Simulation summary

| formula | space group | case | functional | calculated band-gap energy [eV] |
|---|---|---|---|---|
| W₃GeSi₅ | I4mm, #107 | (110) slab, film thickness 4.6 Å | HSE06 | 0.0 |